Compound; Symmetry; Method; Result
CaLaCuGe; No. 216; r²SCAN; "nearest neighbours (Ca–Cu) 3.16 Å; nearest neighbours (Ca–Ge) 3.16 Å; nearest neighbours (La–Cu) 3.16 Å"
HfV4In; No. 216; r²SCAN; "nearest neighbours (V–V) 2.51 Å; nearest neighbours (Hf–V) 3.03 Å; nearest neighbours (V–In) 3.05 Å"
Ca2La; No. 63; r²SCAN; "nearest neighbours (Ca–Ca) 3.82 Å; nearest neighbours (La–La) 3.82 Å"
MoNiCu; No. 187; r²SCAN; "nearest neighbours (Ni–Cu) 2.38 Å; nearest neighbours (Mo–Mo) 2.51 Å"
Sr2Zn3Ga2; No. 12; r²SCAN; "nearest neighbours (Zn–Zn) 2.43 Å; nearest neighbours (Zn–Ga) 2.60 Å; nearest neighbours (Sr–Ga) 3.33 Å"
AlAsSe3; C2/m; r2SCAN+rVV10; "nearest neighbours (As–Se) 2.42 Å; nearest neighbours (Al–Se) 2.43 Å"
Rb2KNaPb4; Cmcm; r²SCAN; "nearest neighbours (Pb–Pb) 3.07 Å; nearest neighbours (Na–Pb) 3.28 Å; nearest neighbours (Rb–Pb) 3.68 Å; nearest neighbours (K–Pb) 3.91 Å"
La2Cu5Si3; No. 72; r²SCAN; "nearest neighbours (Cu–Si) 2.38 Å; nearest neighbours (La–Cu) 3.13 Å"
CaMnAl4; Pmma; r²SCAN; "nearest neighbours (Mn–Al) 2.40 Å; nearest neighbours (Ca–Mn) 2.93 Å"
C11H12ClNO4; No. 2; r2SCAN+rVV10; nearest neighbours (H–Cl) 1.99 Å
CaLa6Rh4; No. 1; r²SCAN; "nearest neighbours (La–Rh) 2.63 Å; nearest neighbours (Ca–Rh) 2.91 Å"
KAgFeCl5; C2/c; r2SCAN+U+rVV10; "nearest neighbours (Fe–Cl) 2.21 Å; nearest neighbours (Ag–Cl) 2.42 Å; nearest neighbours (K–Cl) 3.05 Å"
KCu2ICl2; No. 11; r2SCAN+rVV10; "nearest neighbours (Cu–Cl) 2.36 Å; nearest neighbours (Cu–I) 2.65 Å; nearest neighbours (K–Cl) 3.07 Å"
YScPdAu; F-43m; r²SCAN; "nearest neighbours (Sc–Pd) 2.99 Å; nearest neighbours (Y–Au) 2.99 Å; nearest neighbours (Y–Pd) 2.99 Å"
In2SeS; No. 160; r2SCAN+rVV10; "nearest neighbours (In–S) 2.62 Å; nearest neighbours (In–Se) 2.80 Å"
CsLiTeI6; No. 149; r2SCAN+rVV10; "nearest neighbours (Li–I) 2.94 Å; nearest neighbours (Te–I) 2.96 Å; nearest neighbours (Cs–I) 3.78 Å"